a free-standing (0001) film of 9 cation layers cut from layered hexagonal (P63/mmc) AlN (indices in the a, b, c = 3.3, 3.3, 4.1 Å setting, adsorbate-free) was studied in r2SCAN+rVV10 (remark: not checked against measurements), where its tensile surface stress along the 3.29 Å in-plane lattice vector (compression negative) equals 4.58 N/m, its surface stress ⊥ 3.29 Å cell edge (+ tensile, − compressive) equals 4.58 N/m and its absolute value of the shear surface stress τxy with x parallel to the 3.29 Å lattice vector equals 0.00 N/m.